First-principles data

At the DD-r2SCAN level, an Al–F defect pair (Al_{Sn}–F_{O}) in rutile SnO₂ (P4₂/mnm) (most stable geometry for each charge state) (remark: the supercell may bias an open shell's anisotropy; not checked against measurements) shows a P_min (q = +1, E_F at VBM), lowest principal value of the elastic dipole tensor P_ij (P > 0 for expansion) of -17.9 eV, an intermediate principal value of the elastic dipole tensor (positive = expansive) for charge state +1, Fermi level at the VBM of -10.8 eV and a highest elastic dipole principal value for the defect with charge +1, Fermi level at the top of the valence band (expansion positive) of 2.8 eV.

According to HSE06, a B–H defect pair (B_{Ge}–Hᵢ) in Ge (most stable geometry for each charge state) has a P_min (q = 0), lowest principal value of the elastic dipole tensor P_ij (P > 0 for expansion) of -6.5 eV, a middle principal value of the elastic dipole tensor P_ij at q = 0 (positive = expands the crystal) of -6.5 eV and a maximum eigenvalue of the elastic dipole tensor P_ij for q = 0 (positive = expansive) of -0.8 eV.

According to DD-r2SCAN, a vacancy–H defect pair (v_{B}–Hᵢ) in c-BAs (most stable geometry for each charge state) (remark: not checked against measurements) has a P_min (q = -2, E_F at VBM), lowest principal value of the elastic dipole tensor P_ij (P > 0 for expansion) of 0.8 eV, an intermediate principal value of the elastic dipole tensor (positive = expansive) for charge state -2, Fermi level at the VBM of 3.2 eV and a highest elastic dipole principal value for the defect with charge -2, Fermi level at the top of the valence band (expansion positive) of 3.2 eV.

At the DD-r2SCAN level, a vacancy of O next to a vacancy of O in cubic Y2O3 (Ia-3) (in its lowest form at each charge) (remark: a doubtful electronic state; not checked against measurements) shows a P_min (q = 0), lowest principal value of the elastic dipole tensor P_ij (P > 0 for expansion) of 0.9 eV, a middle principal value of the elastic dipole tensor P_ij at q = 0 (positive = expands the crystal) of 2.7 eV and a maximum eigenvalue of the elastic dipole tensor P_ij for q = 0 (positive = expansive) of 3.3 eV.

According to DD-r2SCAN, Na on Al's site in α-Al2O3 (R-3c) (in its lowest form at each charge) (remark: the supercell may bias an open shell's anisotropy; not checked against measurements) has a P_min (q = 0), lowest principal value of the elastic dipole tensor P_ij (P > 0 for expansion) of 13.5 eV, a middle principal value of the elastic dipole tensor P_ij at q = 0 (positive = expands the crystal) of 16.7 eV and a maximum eigenvalue of the elastic dipole tensor P_ij for q = 0 (positive = expansive) of 17.7 eV.

According to HSE06, an Ir substitutional on Hf (Ir_{Hf}) in monoclinic HfO₂ (most stable geometry for each charge state) (remark: the spin is unsure; not checked against measurements) has a P_min (q = +1, E_F at VBM), lowest principal value of the elastic dipole tensor P_ij (P > 0 for expansion) of -9.3 eV, an intermediate principal value of the elastic dipole tensor (positive = expansive) for charge state +1, Fermi level at the VBM of -8.6 eV and a highest elastic dipole principal value for the defect with charge +1, Fermi level at the top of the valence band (expansion positive) of -4.2 eV.

According to HSEsol, a vacancy–H defect pair (v_{In}–Hᵢ) in InGaZnO₄ (P2/m) (cations ordered, energetically most favourable configuration at each charge) (remark: not checked against measurements) has a P_min (q = -2, E_F at VBM), lowest principal value of the elastic dipole tensor P_ij (P > 0 for expansion) of -2.5 eV, an intermediate principal value of the elastic dipole tensor (positive = expansive) for charge state -2, Fermi level at the VBM of 0.6 eV and a highest elastic dipole principal value for the defect with charge -2, Fermi level at the top of the valence band (expansion positive) of 2.8 eV.

At the HSE06 level, interstitial Ag in β-Si3N4 (P63/m) (in the lowest form on its migration path) (remark: the supercell may bias an open shell's anisotropy; not checked against measurements) shows a P_min (q = 0), lowest principal value of the elastic dipole tensor P_ij (P > 0 for expansion) of 3.6 eV, a middle principal value of the elastic dipole tensor P_ij at q = 0 (positive = expands the crystal) of 9.8 eV and a maximum eigenvalue of the elastic dipole tensor P_ij for q = 0 (positive = expansive) of 9.8 eV.